Simulation summary

Mg3SeS2 (Cc)
functional: DD-RSH-CAM with spin-orbit coupling
computed E<sub>g</sub>^dir − E<sub>g</sub> (DD-RSH-CAM): 0.00 eV

Mg<sub>2</sub>CdSe<sub>3</sub> (Cmc2<sub>1</sub>)
functional: DD-RSH-CAM with spin-orbit coupling
computed E<sub>g</sub>^dir − E<sub>g</sub> (DD-RSH-CAM): 0.00 eV

Sr<sub>3</sub>Ga<sub>2</sub>O<sub>6</sub> (I4/mmm)
functional: DD-RSH-CAM with spin-orbit coupling
computed E<sub>g</sub>^dir − E<sub>g</sub> (DD-RSH-CAM): 0.61 eV

Be2Ge2As3P (C2)
functional: DD-RSH-CAM with spin-orbit coupling
computed E<sub>g</sub>^dir − E<sub>g</sub> (DD-RSH-CAM): 0.33 eV

Na3TlAg2O6 (C2/m)
functional: DD-RSH-CAM with spin-orbit coupling
computed E<sub>g</sub>^dir − E<sub>g</sub> (DD-RSH-CAM): 0.52 eV

SrBi2O6 (P-31m)
functional: DD-RSH-CAM with spin-orbit coupling
computed E<sub>g</sub>^dir − E<sub>g</sub> (DD-RSH-CAM): 0.16 eV

cubic CaSiO<sub>3</sub> perovskite (Pm-3m)
functional: DD-RSH-CAM
computed E<sub>g</sub>^dir − E<sub>g</sub> (DD-RSH-CAM): 1.07 eV

LaAgOS (P4/nmm)
functional: DD-RSH-CAM with spin-orbit coupling
computed E<sub>g</sub>^dir − E<sub>g</sub> (DD-RSH-CAM): 0.00 eV

Sm<sub>3</sub>InS<sub>6</sub> (Pnnm)
functional: DD-RSH-CAM
remark: 4f levels left out
computed E<sub>g</sub>^dir − E<sub>g</sub> (DD-RSH-CAM): 0.00 eV

tetragonal BaWO<sub>4</sub>
functional: DD-RSH-CAM with spin-orbit coupling
computed E<sub>g</sub>^dir − E<sub>g</sub> (DD-RSH-CAM): 0.07 eV

NaAgCl<sub>4</sub> (P2<sub>1</sub>/c)
functional: DD-RSH-CAM with spin-orbit coupling
computed E<sub>g</sub>^dir − E<sub>g</sub> (DD-RSH-CAM): 0.07 eV

MgTiN<sub>2</sub> (R-3m)
functional: DD-RSH-CAM
computed E<sub>g</sub>^dir − E<sub>g</sub> (DD-RSH-CAM): 1.39 eV

1T-ZrSe2 (P-3m1)
functional: DD-RSH-CAM with spin-orbit coupling
computed E<sub>g</sub>^dir − E<sub>g</sub> (DD-RSH-CAM): 0.85 eV

Sr2CdWO6 (P21/c, No. 14)
functional: DD-RSH-CAM with spin-orbit coupling
computed E<sub>g</sub>^dir − E<sub>g</sub> (DD-RSH-CAM): 0.07 eV

ScGaO<sub>3</sub> (C2/m)
functional: DD-RSH-CAM with spin-orbit coupling
computed E<sub>g</sub>^dir − E<sub>g</sub> (DD-RSH-CAM): 0.00 eV

aluminate sodalite Sr<sub>4</sub>Al<sub>6</sub>WO<sub>16</sub> (I-43m)
functional: DD-RSH-CAM with spin-orbit coupling
computed E<sub>g</sub>^dir − E<sub>g</sub> (DD-RSH-CAM): 0.00 eV

Cu<sub>2</sub>GaAlSe<sub>2</sub>S<sub>2</sub> (C2)
functional: DD-RSH-CAM with spin-orbit coupling
computed E<sub>g</sub>^dir − E<sub>g</sub> (DD-RSH-CAM): 0.00 eV

cristobalite-type BAsO<sub>4</sub> (I-4)
functional: DD-RSH-CAM with spin-orbit coupling
computed E<sub>g</sub>^dir − E<sub>g</sub> (DD-RSH-CAM): 0.38 eV

Ca<sub>4</sub>Sb<sub>2</sub>O<sub>9</sub> (P-3c1)
functional: DD-RSH-CAM with spin-orbit coupling
computed E<sub>g</sub>^dir − E<sub>g</sub> (DD-RSH-CAM): 0.04 eV

rock-salt CaTe (Fm-3m)
functional: DD-RSH-CAM with spin-orbit coupling
computed E<sub>g</sub>^dir − E<sub>g</sub> (DD-RSH-CAM): 1.38 eV

AlTaO<sub>4</sub> (Pbcn)
functional: DD-RSH-CAM with spin-orbit coupling
computed E<sub>g</sub>^dir − E<sub>g</sub> (DD-RSH-CAM): 0.03 eV

Sr2SiS4 (P21)
functional: DD-RSH-CAM with spin-orbit coupling
computed E<sub>g</sub>^dir − E<sub>g</sub> (DD-RSH-CAM): 0.18 eV

Ga<sub>2</sub>Ge<sub>2</sub>O<sub>7</sub> (C2/c)
functional: DD-RSH-CAM with spin-orbit coupling
computed E<sub>g</sub>^dir − E<sub>g</sub> (DD-RSH-CAM): 0.00 eV

CaTi<sub>2</sub>SnO<sub>6</sub> (Pmc2<sub>1</sub>)
functional: DD-RSH-CAM with spin-orbit coupling
computed E<sub>g</sub>^dir − E<sub>g</sub> (DD-RSH-CAM): 0.17 eV